{"formula": "Cd4MgBeS2Se4", "sg": "Cm", "xc": "PET-OMat-S (machine-learned potential)", "Voigt–Reuss–Hill shear modulus [GPa]": 18.18, "modulus of elasticity (Hill average) [GPa]": 48.63, "max. Γ phonon freq. (computed cell) [cm-1]": 517.4, "excess enthalpy over a mechanical mixture of P3m1 Cd₂BeSSe₂ and P3m1 Cd₂MgSSe₂ [meV per atom]": -1.407, "Poisson's ratio (Voigt–Reuss–Hill average)": 0.337, "longitudinal acoustic velocity (polycrystalline average) [km/s]": 4.002}
{"formula": "Mg₂SiGeSe₆", "sg": "R3", "xc": "PET-OMAD-S (machine-learned potential)", "Voigt–Reuss–Hill shear modulus [GPa]": 28.68, "modulus of elasticity (Hill average) [GPa]": 74.46, "single-crystal elastic constant C11 [GPa]": 111.2, "single-crystal elastic constant C12 [GPa]": 44.65, "single-crystal elastic constant C13 [GPa]": 36.17, "single-crystal elastic constant C33 [GPa]": 98.36}
{"formula": "CaZnSSe", "sg": "Pmm2", "xc": "PET-OMat-S (machine-learned potential)", "Voigt–Reuss–Hill shear modulus [GPa]": 7.15, "modulus of elasticity (Hill average) [GPa]": 20.38, "Poisson's ratio (Voigt–Reuss–Hill average)": 0.425, "longitudinal acoustic velocity (polycrystalline average) [km/s]": 4.081, "polycrystalline shear wave velocity [km/s]": 1.473, "θ_D^el [K]": 165.5}
{"formula": "Cs₂SrMg₂S₄ (cesium strontium magnesium sulfide)", "sg": "C2/m", "xc": "DFT (PBEsol)", "Voigt–Reuss–Hill shear modulus [GPa]": 16.16, "modulus of elasticity (Hill average) [GPa]": 40.37, "Poisson's ratio (Voigt–Reuss–Hill average)": 0.249, "longitudinal acoustic velocity (polycrystalline average) [km/s]": 3.772, "polycrystalline shear wave velocity [km/s]": 2.181}
{"formula": "Ba2HgSOBr2", "sg": "Cm", "xc": "SevenNet-0 (machine-learned potential)", "Voigt–Reuss–Hill shear modulus [GPa]": 9.50, "modulus of elasticity (Hill average) [GPa]": 25.09, "max. Γ phonon freq. (computed cell) [cm-1]": 478.9, "Poisson's ratio (Voigt–Reuss–Hill average)": 0.320, "longitudinal acoustic velocity (polycrystalline average) [km/s]": 2.685, "polycrystalline shear wave velocity [km/s]": 1.382}
{"formula": "potassium hexafluorotantalate", "sg": "Fm3̄m", "xc": "DFT (PBEsol)", "Voigt–Reuss–Hill shear modulus [GPa]": 5.87, "modulus of elasticity (Hill average) [GPa]": 15.76, "single-crystal elastic constant C11 [GPa]": 43.70, "single-crystal elastic constant C12 [GPa]": 3.22, "single-crystal elastic constant C44 [GPa]": 1.67}
{"formula": "TaVFe4Ga2", "sg": "I4/mmm", "xc": "MACE-MPA-0 (machine-learned potential)", "Voigt–Reuss–Hill shear modulus [GPa]": 89.17, "modulus of elasticity (Hill average) [GPa]": 232.2, "single-crystal elastic constant C11 [GPa]": 318.9, "single-crystal elastic constant C12 [GPa]": 132.6, "single-crystal elastic constant C13 [GPa]": 162.0, "single-crystal elastic constant C33 [GPa]": 226.7}
{"formula": "Ag2SnGeAs2", "sg": "P1", "xc": "MACE-MPA-0 (machine-learned potential)", "Voigt–Reuss–Hill shear modulus [GPa]": 7.05, "modulus of elasticity (Hill average) [GPa]": 19.64, "Poisson's ratio (Voigt–Reuss–Hill average)": 0.393, "longitudinal acoustic velocity (polycrystalline average) [km/s]": 2.468, "polycrystalline shear wave velocity [km/s]": 1.038, "θ_D^el [K]": 121.9}
{"formula": "Ba₃GeO₅", "sg": "P4̄3m", "xc": "DFT (PBEsol)", "Voigt–Reuss–Hill shear modulus [GPa]": 24.26, "modulus of elasticity (Hill average) [GPa]": 65.94, "single-crystal elastic constant C11 [GPa]": 101.2, "single-crystal elastic constant C12 [GPa]": 66.22, "single-crystal elastic constant C44 [GPa]": 30.23}
{"formula": "Fe8Co2AlSn", "sg": "I4/mmm", "xc": "PET-OMat-S (machine-learned potential)", "Voigt–Reuss–Hill shear modulus [GPa]": 73.02, "modulus of elasticity (Hill average) [GPa]": 180.8, "single-crystal elastic constant C11 [GPa]": 229.6, "single-crystal elastic constant C12 [GPa]": 22.12, "single-crystal elastic constant C13 [GPa]": 89.26, "single-crystal elastic constant C33 [GPa]": 173.8}
{"formula": "Sr4Ir2Pt2C3N", "sg": "Fmmm", "xc": "MACE-MPA-0 (machine-learned potential)", "Voigt–Reuss–Hill shear modulus [GPa]": 33.44, "modulus of elasticity (Hill average) [GPa]": 89.52, "max. Γ phonon freq. (computed cell) [cm-1]": 877.9, "Poisson's ratio (Voigt–Reuss–Hill average)": 0.339, "longitudinal acoustic velocity (polycrystalline average) [km/s]": 4.128, "polycrystalline shear wave velocity [km/s]": 2.039}
{"formula": "Pb2SrS3", "sg": "P-3m1", "xc": "DFT (PBEsol)", "Voigt–Reuss–Hill shear modulus [GPa]": 32.09, "modulus of elasticity (Hill average) [GPa]": 81.29, "single-crystal elastic constant C11 [GPa]": 97.67, "single-crystal elastic constant C12 [GPa]": 30.76, "single-crystal elastic constant C13 [GPa]": 44.75}
{"formula": "Cd₃HgSSe₃", "sg": "Amm2", "xc": "DFT-LDA", "Voigt–Reuss–Hill shear modulus [GPa]": 13.93, "modulus of elasticity (Hill average) [GPa]": 39.08, "Poisson's ratio (Voigt–Reuss–Hill average)": 0.403, "longitudinal acoustic velocity (polycrystalline average) [km/s]": 3.660, "polycrystalline shear wave velocity [km/s]": 1.476, "θ_D^el [K]": 167.6}
{"formula": "Ge4TeSe7", "sg": "P3m1", "xc": "DFT (r2SCAN)", "Voigt–Reuss–Hill shear modulus [GPa]": 11.96, "modulus of elasticity (Hill average) [GPa]": 31.13, "max. Γ phonon freq. (computed cell) [cm-1]": 271.4, "Poisson's ratio (Voigt–Reuss–Hill average)": 0.301, "longitudinal acoustic velocity (polycrystalline average) [km/s]": 2.797, "polycrystalline shear wave velocity [km/s]": 1.491}
{"formula": "In₂Al₄N₃As₃", "sg": "P3m1", "xc": "MACE-MPA-0 (machine-learned potential)", "Voigt–Reuss–Hill shear modulus [GPa]": 29.75, "modulus of elasticity (Hill average) [GPa]": 80.30, "single-crystal elastic constant C11 [GPa]": 120.5, "single-crystal elastic constant C12 [GPa]": 71.10, "single-crystal elastic constant C13 [GPa]": 67.16, "single-crystal elastic constant C33 [GPa]": 153.1}
{"formula": "In2GaNSb2", "sg": "P3m1", "xc": "DFT (PBEsol)", "Voigt–Reuss–Hill shear modulus [GPa]": 22.20, "modulus of elasticity (Hill average) [GPa]": 58.81, "single-crystal elastic constant C11 [GPa]": 82.43, "single-crystal elastic constant C12 [GPa]": 40.51, "single-crystal elastic constant C13 [GPa]": 36.45, "single-crystal elastic constant C33 [GPa]": 115.6}